Simulation summary

At the DFT (PBEsol) level, the (0 1 0) surface plane of monoclinic Li$_{2}$Ba$_{2}$ZrS$_{5}$ in C2/m, monoclinic (4.0 Å slab) shows an E$_{surf}$ of 0.52 J/m2.

According to DFT (r2SCAN), the (11$\bar{2}$0) surface plane of rhombohedral WTi$_{2}$VC$_{4}$ in R3m, rhombohedral (7.5 Å slab) has an E$_{surf}$ of 3.26 J/m2.

At the r2SCAN+SOC level, trigonal Zr$_{4}$TiNbN$_{6}$ in P3m1, trigonal shows an electronic density of states near the Fermi level (within about 0.4 eV) of 0.373 states/eV per atom.

At the DFT (PBEsol) level, Y substituting for Ta in LaTaO4 in Cmc21 (1 in 4) shows a substitution energy of 2.94 eV.

At the r2SCAN+rVV10 level, ZrPd2Cu in Pmmn shows an electronic density of states near the Fermi level (within about 0.2 eV) of 0.382 states/eV per atom.

At the LAK level, trigonal AlSiO$_{3}$ in P$\bar{3}$1m, trigonal shows a cell volume per atom of 11.4 Å³ per atom.

According to MACE-MPA-0 (machine-learned potential), hexagonal VCu$_{2}$ in P6/mmm, hexagonal has a cell volume per atom of 12.4 Å³ per atom.

According to SCAN+rVV10, Sn4Hg2S3Te3 in Pm has a strong-absorption edge at α = 10 × 10⁴ cm⁻¹ of 1.178 eV, a reflectivity R(λ = 589 nm) of 49.78 %, a refractive index at 589 nm of 3.776, an extinction coefficient κ (λ = 589 nm) of 2.696, a refractive index at 193 nm of 1.282 and an extinction coefficient κ (λ = 193 nm) of 1.775.

At the DFT (r2SCAN) level, a neutral C interstitial in Co2PdNi in P-6m2 (36-atom cell, from the pure elements) shows a formation energy of 0.60 eV.

At the hybrid DFT (HSE06) level, a neutral O interstitial in Ca2Pt3Zn in R-3m (24-atom cell) shows an electronic density of states near the Fermi level (within about 0.4 eV) of 0.283 states/eV per atom.

According to hybrid DFT (HSE06), ε-Co$_{3}$N has a largest local spin magnetic moment μ$_{spin}$ of 1.424 μ_B.

According to DFT (PBEsol), NaPoSe2 in I41/amd has a cell volume per atom of 26.5 Å³ per atom.

According to DFT (r2SCAN), neutral Te on the Se site in a sheet of Sb$_{2}$SeTe$_{2}$ (periodic cell with 20 atoms) (remark: doubtful) has an ionization energy of 5.28 eV.

According to DFT (r2SCAN), Zr4CuNi in I422 has a cell volume per atom of 18.6 Å³ per atom.

According to DFT (PBEsol), the (1 0 0) surface plane of tetragonal NdScGe in I4/mmm, tetragonal (6.4 Å slab) has an E$_{surf}$ of 1.23 J/m2.

According to DFT (PBEsol), the (11$\bar{2}$0) surface plane of rhombohedral Ga$_{5}$N$_{2}$As$_{2}$Sb in R3m, rhombohedral (3.7 Å slab) has an electron affinity (EA) of 3.72 eV.

At the DFT (PBEsol) level, a Pd atom occupying a Zn lattice site (6-fold site) in hexagonal SrZn$_{5}$ in P6/mmm, hexagonal (substitution level 1/30) shows an electronic density of states near the Fermi level (within about 0.4 eV) of 0.401 states/eV per atom.

According to optB88-vdW, hexagonal AuAl in P6$_{3}$/mcm, hexagonal has an electronic density of states near the Fermi level (within about 0.4 eV) of 0.208 states/eV per atom.

At the hybrid DFT (HSE06) level, monoclinic Sc$_{3}$AsS$_{2}$ in C2/m, monoclinic shows an electronic density of states near the Fermi level (within about 0.4 eV) of 0.362 states/eV per atom, a G$_{VRH}$ of 62.28 GPa, a Hill-averaged Young's modulus of 155.2 GPa, a Poisson's ratio (Voigt–Reuss–Hill average) of 0.246, an aggregate compressional wave velocity V$_{P}$ of 6.705 km s⁻¹ and a transverse sound velocity v$_{t}$ of the polycrystalline aggregate of 3.893 km s⁻¹.

At the DFT (PBEsol) level, the (1 0 1) surface plane of tetragonal Fe$_{3}$B$_{2}$ in P4/mbm, tetragonal (3.8 Å slab) shows an E$_{surf}$ of 3.32 J/m2.

According to DFT (r2SCAN), an In atom occupying a Si lattice site (9-fold site) in rhombohedral ScRh$_{3}$Si$_{7}$ in R$\bar{3}$c, rhombohedral (substitution level 1/28) has an electronic density of states near the Fermi level (within about 0.4 eV) of 0.103 states/eV per atom.

According to HSEsol, the (100) surface of Ba2Au in I4/mcm (7.8 Å film) has an electron work function of 2.38 eV.

At the r2SCAN+rVV10 level, a Co atom occupying a Pd lattice site in tetragonal CaPdPtGe$_{2}$ in I$\bar{4}$m2, tetragonal (substitution level 1/5) shows an electronic density of states near the Fermi level (within about 0.4 eV) of 0.469 states/eV per atom, a spin polarization P close to the Fermi level of -0.05 %, a total magnetic moment per cell of 1.551 μ_B and a largest local spin magnetic moment μ$_{spin}$ of 1.446 μ_B.

At the r2SCAN+D3(BJ)-ATM level, hexagonal Y$_{3}$Ir$_{2}$In$_{4}$ in P$\bar{6}$, hexagonal shows an electronic density of states near the Fermi level (within about 0.4 eV) of 0.529 states/eV per atom.